Computed values

transition-state theory with Eckart tunneling on CCSD(T)//ωB97X-D3(BJ) predicts that SiF₄ + SiH₂I₂ → SiF₃I + SiH₂FI (gas-phase ligand exchange) (remark: not checked against measurements; its basis overbinds saddles with such heavy atoms, so the barrier is probably too low) has a log10 of the rate constant in cm³ molecule⁻¹ s⁻¹ (100 °C, high-pressure limit) of -39.8, a log10 of the rate constant in cm³ molecule⁻¹ s⁻¹ (200 °C, high-pressure limit) of -34.4, a log10 of the rate constant in cm³ molecule⁻¹ s⁻¹ (300 °C, high-pressure limit) of -30.8 and a log10 of the rate constant in cm³ molecule⁻¹ s⁻¹ (400 °C, high-pressure limit) of -28.3.
transition-state theory with Eckart tunneling on r2SCAN-D4//ωB97X-D3(BJ) predicts that the gas-phase addition WOF4 + SiCl(CH3)3 → W(Si(CH3)3(O))ClF4 (remark: not checked against measurements; may be far slower at low pressure) has a log10 of the rate constant in cm³ molecule⁻¹ s⁻¹ (100 °C, high-pressure limit) of -26.1, a log10 of the rate constant in cm³ molecule⁻¹ s⁻¹ (200 °C, high-pressure limit) of -23.8, a log10 of the rate constant in cm³ molecule⁻¹ s⁻¹ (300 °C, high-pressure limit) of -22.3 and a log10 of the rate constant in cm³ molecule⁻¹ s⁻¹ (400 °C, high-pressure limit) of -21.2.
transition-state theory with Eckart tunneling on ωB97M-V//ωB97X-D3(BJ) gives the gas-phase ligand exchange W((CH3)3CN)2(N(CH3)2)2 + BH3 → WH((CH3)3CN)2(N(CH3)2) + BH2N(CH3)2 (remark: not checked against measurements; in ωB97M-V at 300 °C it's limited by collisions, so only an upper bound; overstated, as the saddle lies below the reactants) a log10 of the rate constant in cm³ molecule⁻¹ s⁻¹ (100 °C, high-pressure limit) of -9.2, a log10 of the rate constant in cm³ molecule⁻¹ s⁻¹ (200 °C, high-pressure limit) of -9.2, a log10 of the rate constant in cm³ molecule⁻¹ s⁻¹ (300 °C, high-pressure limit) of -9.1 and a log10 of the rate constant in cm³ molecule⁻¹ s⁻¹ (400 °C, high-pressure limit) of -9.1.
transition-state theory with Eckart tunneling on ωB97M-V//ωB97X-D3(BJ) gives the gas-phase ligand exchange Ru(Me-amd)2(CO)2 + SiH(CH3)3 → RuH(Me-amd)(CO)2 + Si(CH3)3(N(C(CH3)(NCH3))(CH3)) (Me-amd: N,N'-dimethylacetamidinate) (remark: not checked against measurements; part of the path wasn't followed, so the barrier may be higher) a log10 of the rate constant in cm³ molecule⁻¹ s⁻¹ (100 °C, high-pressure limit) of -29.4, a log10 of the rate constant in cm³ molecule⁻¹ s⁻¹ (200 °C, high-pressure limit) of -26.8, a log10 of the rate constant in cm³ molecule⁻¹ s⁻¹ (300 °C, high-pressure limit) of -25.1 and a log10 of the rate constant in cm³ molecule⁻¹ s⁻¹ (400 °C, high-pressure limit) of -23.8.
transition-state theory with Eckart tunneling on ωB97M-V//ωB97X-D3(BJ) gives the formation of IrH(CH₂CHCH₂)I(CO)₃ from Ir(CH₂CHCH₂)(CO)₃ and HI by gas-phase oxidative addition (remark: this method missed its lab check on rates; part of the path wasn't followed, so the barrier may be higher; may be far slower at low pressure) a log10 of the rate constant in cm³ molecule⁻¹ s⁻¹ (100 °C, high-pressure limit) of -19.9, a log10 of the rate constant in cm³ molecule⁻¹ s⁻¹ (200 °C, high-pressure limit) of -18.5, a log10 of the rate constant in cm³ molecule⁻¹ s⁻¹ (300 °C, high-pressure limit) of -17.5 and a log10 of the rate constant in cm³ molecule⁻¹ s⁻¹ (400 °C, high-pressure limit) of -16.9.
transition-state theory with Eckart tunneling on PW6B95-D3(BJ)//ωB97X-D3(BJ) predicts that the gas-phase abstraction Pt(CH3)2(cod) + O → Pt(cyclo[CH2CH2CHCHCH2CHCHCH])(CH3)2 + OH (cod: 1,5-cyclooctadiene) (remark: not checked against measurements; overstated, as the saddle lies below the reactants) has a log10 of the rate constant in cm³ molecule⁻¹ s⁻¹ (100 °C, high-pressure limit) of -9.3, a log10 of the rate constant in cm³ molecule⁻¹ s⁻¹ (200 °C, high-pressure limit) of -9.2, a log10 of the rate constant in cm³ molecule⁻¹ s⁻¹ (300 °C, high-pressure limit) of -9.3 and a log10 of the rate constant in cm³ molecule⁻¹ s⁻¹ (400 °C, high-pressure limit) of -9.5.
transition-state theory with Eckart tunneling on r2SCAN-D4//ωB97X-D3(BJ) predicts that InCp + PH₃ → In(PH₂) + CpH (gas phase) (remark: the same calculation in ωB97M-V missed its lab check on rates) has a log10 of the rate constant in cm³ molecule⁻¹ s⁻¹ (100 °C, high-pressure limit) of -28.4, a log10 of the rate constant in cm³ molecule⁻¹ s⁻¹ (200 °C, high-pressure limit) of -25.1, a log10 of the rate constant in cm³ molecule⁻¹ s⁻¹ (300 °C, high-pressure limit) of -22.9 and a log10 of the rate constant in cm³ molecule⁻¹ s⁻¹ (400 °C, high-pressure limit) of -21.3.
transition-state theory with Eckart tunneling on PW6B95-D3(BJ)//ωB97X-D3(BJ) predicts that the gas-phase Hhfac-elimination reaction Ir(hfac)(CO)₂ + HI → IrI(CO)₂ + Hhfac (Hhfac: hexafluoroacetylacetone (enol), hfac: hexafluoroacetylacetonate) (remark: the same calculation in ωB97M-V missed its lab check on rates; a far lower saddle may exist) has a log10 of the rate constant in cm³ molecule⁻¹ s⁻¹ (100 °C, high-pressure limit) of -18.6, a log10 of the rate constant in cm³ molecule⁻¹ s⁻¹ (200 °C, high-pressure limit) of -17.7, a log10 of the rate constant in cm³ molecule⁻¹ s⁻¹ (300 °C, high-pressure limit) of -17.0 and a log10 of the rate constant in cm³ molecule⁻¹ s⁻¹ (400 °C, high-pressure limit) of -16.6.
transition-state theory with Eckart tunneling on PBE0-D3(BJ)//ωB97X-D3(BJ) predicts that the gas-phase protolysis SnCl4 + CH3CH2OH → Sn(CH3CH2O)Cl3 + HCl (remark: the same calculation in ωB97M-V missed its lab check on rates) has a log10 of the rate constant in cm³ molecule⁻¹ s⁻¹ (100 °C, high-pressure limit) of -20.0, a log10 of the rate constant in cm³ molecule⁻¹ s⁻¹ (200 °C, high-pressure limit) of -18.8, a log10 of the rate constant in cm³ molecule⁻¹ s⁻¹ (300 °C, high-pressure limit) of -18.0 and a log10 of the rate constant in cm³ molecule⁻¹ s⁻¹ (400 °C, high-pressure limit) of -17.5.
transition-state theory with Eckart tunneling on ωB97M-V//ωB97X-D3(BJ) predicts that the protolysis of Al(CH₃CH(CH₃)O)(CH₃)I by HI in the gas phase, giving Al(CH₃CH(CH₃)O)I2 and CH₄ (remark: this method missed its lab check on rates) has a log10 of the rate constant in cm³ molecule⁻¹ s⁻¹ (100 °C, high-pressure limit) of -19.2, a log10 of the rate constant in cm³ molecule⁻¹ s⁻¹ (200 °C, high-pressure limit) of -18.2, a log10 of the rate constant in cm³ molecule⁻¹ s⁻¹ (300 °C, high-pressure limit) of -17.4 and a log10 of the rate constant in cm³ molecule⁻¹ s⁻¹ (400 °C, high-pressure limit) of -16.9.
transition-state theory with Eckart tunneling on ωB97M-V//ωB97X-D3(BJ) gives the gas-phase reaction MoCp2 + Si(OH)2(OSiH3)2 → MoH(OSi(OH)(OSiH3)2)Cp2 (second reactant: a molecular model of a geminal silanol; surface modeled: silica) (remark: not checked against measurements; needs a change of spin, so may be far slower; another path, which needs no crossing of spins, may set the rate) a log10 of the rate constant in cm³ molecule⁻¹ s⁻¹ (100 °C, singlet path, high-pressure limit) of -21.5, a log10 of the rate constant in cm³ molecule⁻¹ s⁻¹ (200 °C, singlet path, high-pressure limit) of -20.7, a log10 of the rate constant in cm³ molecule⁻¹ s⁻¹ (300 °C, singlet path, high-pressure limit) of -20.1 and a log10 of the rate constant in cm³ molecule⁻¹ s⁻¹ (400 °C, singlet path, high-pressure limit) of -19.7.
transition-state theory with Eckart tunneling on ωB97M-V//ωB97X-D3(BJ) predicts that GeH₂(CH₂CH₃)₂ + Zn(C₂H₅)₂ → GeH(CH₂CH₃)₃ + ZnH(C₂H₅) (gas-phase ligand exchange) (remark: not checked against measurements) has a log10 of the rate constant in cm³ molecule⁻¹ s⁻¹ (100 °C, high-pressure limit) of -34.8, a log10 of the rate constant in cm³ molecule⁻¹ s⁻¹ (200 °C, high-pressure limit) of -30.9, a log10 of the rate constant in cm³ molecule⁻¹ s⁻¹ (300 °C, high-pressure limit) of -28.3 and a log10 of the rate constant in cm³ molecule⁻¹ s⁻¹ (400 °C, high-pressure limit) of -26.5.
transition-state theory with Eckart tunneling on ωB97M-V//ωB97X-D3(BJ) gives the Si(OCH₂)(OCH₃)₃ + H₂O abstraction channel of the gas-phase Si(OCH₃)₄ + OH reaction (remark: overstated, as the saddle lies below the reactants) a log10 of the rate constant in cm³ molecule⁻¹ s⁻¹ (100 °C, high-pressure limit) of -11.4, a log10 of the rate constant in cm³ molecule⁻¹ s⁻¹ (200 °C, high-pressure limit) of -11.6, a log10 of the rate constant in cm³ molecule⁻¹ s⁻¹ (300 °C, high-pressure limit) of -11.8 and a log10 of the rate constant in cm³ molecule⁻¹ s⁻¹ (400 °C, high-pressure limit) of -11.8.
transition-state theory with Eckart tunneling on PBE0-D3(BJ)//ωB97X-D3(BJ) predicts that the protonolysis reaction PtF₆(g) + HI(g) → PtF₅I(g) + HF(g) (remark: the same calculation in ωB97M-V missed its lab check on rates; in ωB97M-V at 300 °C it's limited by collisions, so only an upper bound; one step's saddle wasn't found in DFT; overstated, as the saddle lies below the reactants; strong spin-orbit coupling is left out) has a log10 of the rate constant in cm³ molecule⁻¹ s⁻¹ (100 °C, high-pressure limit) of -9.6, a log10 of the rate constant in cm³ molecule⁻¹ s⁻¹ (200 °C, high-pressure limit) of -9.6, a log10 of the rate constant in cm³ molecule⁻¹ s⁻¹ (300 °C, high-pressure limit) of -9.5 and a log10 of the rate constant in cm³ molecule⁻¹ s⁻¹ (400 °C, high-pressure limit) of -9.5.
transition-state theory with Eckart tunneling on ωB97M-V//ωB97X-D3(BJ) gives TiF₄ + BBr₃ → TiBrF₃ + BBr₂F (gas-phase ligand exchange) (remark: not checked against measurements) a log10 of the rate constant in cm³ molecule⁻¹ s⁻¹ (100 °C, high-pressure limit) of -16.1, a log10 of the rate constant in cm³ molecule⁻¹ s⁻¹ (200 °C, high-pressure limit) of -15.6, a log10 of the rate constant in cm³ molecule⁻¹ s⁻¹ (300 °C, high-pressure limit) of -15.2 and a log10 of the rate constant in cm³ molecule⁻¹ s⁻¹ (400 °C, high-pressure limit) of -14.9.
transition-state theory with Eckart tunneling on CCSD(T)//ωB97X-D3(BJ) gives the gas-phase addition of HF to MoO₂Br₂ to form MoO(OH)Br₂F (remark: not checked against measurements; may be far slower at low pressure; its basis overbinds saddles with such heavy atoms, so the barrier is probably too low) a log10 of the rate constant in cm³ molecule⁻¹ s⁻¹ (100 °C, high-pressure limit) of -23.1, a log10 of the rate constant in cm³ molecule⁻¹ s⁻¹ (200 °C, high-pressure limit) of -21.1, a log10 of the rate constant in cm³ molecule⁻¹ s⁻¹ (300 °C, high-pressure limit) of -19.7 and a log10 of the rate constant in cm³ molecule⁻¹ s⁻¹ (400 °C, high-pressure limit) of -18.7.
transition-state theory with Eckart tunneling on ωB97M-V//ωB97X-D3(BJ) gives the gas-phase protolysis Ti(CH3CH(CH3)O)4 + HI → Ti(CH3CH(CH3)O)3I + CH3CH(CH3)OH (remark: this method missed its lab check on rates; overstated, as the saddle lies below the reactants; another path may be far faster) a log10 of the rate constant in cm³ molecule⁻¹ s⁻¹ (100 °C, high-pressure limit) of -10.7, a log10 of the rate constant in cm³ molecule⁻¹ s⁻¹ (200 °C, high-pressure limit) of -11.4, a log10 of the rate constant in cm³ molecule⁻¹ s⁻¹ (300 °C, high-pressure limit) of -11.8 and a log10 of the rate constant in cm³ molecule⁻¹ s⁻¹ (400 °C, high-pressure limit) of -12.1.
transition-state theory with Eckart tunneling on PBE0-D3(BJ)//ωB97X-D3(BJ) gives the ligand swap between CpMo(CO)2(C3H5) and SiCl₄ in the gas phase, forming CpMo(CO)2Cl + SiCl₃CH₂CHCH₂ (remark: not checked against measurements; part of the path wasn't followed, so the barrier may be higher) a log10 of the rate constant in cm³ molecule⁻¹ s⁻¹ (100 °C, high-pressure limit) of -38.3, a log10 of the rate constant in cm³ molecule⁻¹ s⁻¹ (200 °C, high-pressure limit) of -33.5, a log10 of the rate constant in cm³ molecule⁻¹ s⁻¹ (300 °C, high-pressure limit) of -30.3 and a log10 of the rate constant in cm³ molecule⁻¹ s⁻¹ (400 °C, high-pressure limit) of -28.1.
transition-state theory with Eckart tunneling on ωB97M-V//ωB97X-D3(BJ) predicts that InCl₃ + SiH₂I₂ → InCl₂I + SiH₂ClI (gas-phase ligand exchange) (remark: not checked against measurements) has a log10 of the rate constant in cm³ molecule⁻¹ s⁻¹ (100 °C, high-pressure limit) of -18.6, a log10 of the rate constant in cm³ molecule⁻¹ s⁻¹ (200 °C, high-pressure limit) of -17.9, a log10 of the rate constant in cm³ molecule⁻¹ s⁻¹ (300 °C, high-pressure limit) of -17.3 and a log10 of the rate constant in cm³ molecule⁻¹ s⁻¹ (400 °C, high-pressure limit) of -17.0.
transition-state theory with Eckart tunneling on PW6B95-D3(BJ)//ωB97X-D3(BJ) (ωB97X-V for some structures) predicts that the gas-phase ligand exchange Ru(acac)2(CO)2 + AlH3 → RuH(acac)(CO)2 + AlH2(acac) (acac: acetylacetonate) (remark: not checked against measurements; one step's saddle wasn't found in DFT; overstated, as the saddle lies below the reactants) has a log10 of the rate constant in cm³ molecule⁻¹ s⁻¹ (100 °C, high-pressure limit) of -9.4, a log10 of the rate constant in cm³ molecule⁻¹ s⁻¹ (200 °C, high-pressure limit) of -9.4, a log10 of the rate constant in cm³ molecule⁻¹ s⁻¹ (300 °C, high-pressure limit) of -9.7 and a log10 of the rate constant in cm³ molecule⁻¹ s⁻¹ (400 °C, high-pressure limit) of -10.1.
transition-state theory with Eckart tunneling on ωB97M-V//ωB97X-D3(BJ) (ωB97X-V for some structures) predicts that the gas-phase reaction MoOCl4 + Si(OCH3)(OSiH3)3 → Mo(OSi(OSiH3)3)(CH3O)Cl4 (second reactant: a molecular model of a methoxy group; surface modeled: silica) (remark: not checked against measurements) has a log10 of the rate constant in cm³ molecule⁻¹ s⁻¹ (100 °C, high-pressure limit) of -27.4, a log10 of the rate constant in cm³ molecule⁻¹ s⁻¹ (200 °C, high-pressure limit) of -25.3, a log10 of the rate constant in cm³ molecule⁻¹ s⁻¹ (300 °C, high-pressure limit) of -23.9 and a log10 of the rate constant in cm³ molecule⁻¹ s⁻¹ (400 °C, high-pressure limit) of -22.9.
transition-state theory with Eckart tunneling on r2SCAN-D4//ωB97X-D3(BJ) gives the gas-phase ligand exchange Ir(Me-amd)(CO)2 + AlH3 → IrH(CO)2 + AlH2(Me-amd) (Me-amd: N,N'-dimethylacetamidinate) (remark: not checked against measurements; in ωB97M-V at 300 °C it's limited by collisions, so only an upper bound; one step's saddle wasn't found in DFT; part of the path wasn't followed, so the barrier may be higher; overstated, as the saddle lies below the reactants; the pair may be trapped as a complex) a log10 of the rate constant in cm³ molecule⁻¹ s⁻¹ (100 °C, high-pressure limit) of -9.4, a log10 of the rate constant in cm³ molecule⁻¹ s⁻¹ (200 °C, high-pressure limit) of -9.3, a log10 of the rate constant in cm³ molecule⁻¹ s⁻¹ (300 °C, high-pressure limit) of -9.3 and a log10 of the rate constant in cm³ molecule⁻¹ s⁻¹ (400 °C, high-pressure limit) of -9.2.
transition-state theory with Eckart tunneling on r2SCAN-D4//ωB97X-D3(BJ) gives the gas-phase abstraction Ru(CH3)Cp(CO)2 + O → Ru(CH2)Cp(CO)2 + OH (remark: not checked against measurements; one step's saddle wasn't found in DFT) a log10 of the rate constant in cm³ molecule⁻¹ s⁻¹ (100 °C, high-pressure limit) of -9.2, a log10 of the rate constant in cm³ molecule⁻¹ s⁻¹ (200 °C, high-pressure limit) of -9.2, a log10 of the rate constant in cm³ molecule⁻¹ s⁻¹ (300 °C, high-pressure limit) of -9.2 and a log10 of the rate constant in cm³ molecule⁻¹ s⁻¹ (400 °C, high-pressure limit) of -9.3.
transition-state theory with Eckart tunneling on PBE0-D3(BJ)//ωB97X-D3(BJ) gives Ir(hfac)(CO)₂ + HCl → IrH(hfac)Cl(CO)₂ (gas phase, oxidative addition) (hfac: hexafluoroacetylacetonate) (remark: the same calculation in ωB97M-V missed its lab check on rates; may be far slower at low pressure) a log10 of the rate constant in cm³ molecule⁻¹ s⁻¹ (100 °C, high-pressure limit) of -23.5, a log10 of the rate constant in cm³ molecule⁻¹ s⁻¹ (200 °C, high-pressure limit) of -21.3, a log10 of the rate constant in cm³ molecule⁻¹ s⁻¹ (300 °C, high-pressure limit) of -19.9 and a log10 of the rate constant in cm³ molecule⁻¹ s⁻¹ (400 °C, high-pressure limit) of -18.8.